First-principles data

Crystal & Space group & Theory & Resistivity–mean free path product along the worst axis [×10⁻¹⁶ Ω m²] \\
\hline
CuPtAsS₂ & Cmc2₁ & DFT (r2SCAN) & 497 \\